DFT results

Formula; Space group; Functional; Bulk modulus B [GPa]
SrPbSe2; R-3m; PBEsol; 49